Computed values

C4H12O6P2 (space group P-1); r2SCAN+rVV10 shifted to the HSE06 gap; direct absorption onset at α = 1 μm⁻¹ 8.23 eV; calculated excess of the optical onset over the energy gap 0.23 eV; direct absorption onset at α = 10 μm⁻¹ 9.19 eV; optical absorption coefficient for vertical transitions at a wavelength of 589 nm 0.00 per μm; ideal solar cell efficiency η (thickness L = 0.5 μm, direct absorption) 0.0 %
LaPdPtIn (space group P-3m1); r2SCAN; formation energy from the elements -0.9 eV per atom
intermetallic Ca12MgZn6 (space group Im-3); r2SCAN; L* value 89; CIELAB a* (+ red, − green) -2; colour coordinate b* 6; CIE 1976 a,b chroma 7
CsRbSiTe2Se (space group C2/m); r2SCAN+rVV10; electron m* at 12° relative to [101] 0.72 m₀; electron effective mass along the b axis 0.97 m₀; electron m* at 10° relative to [10−1] 2.0 m₀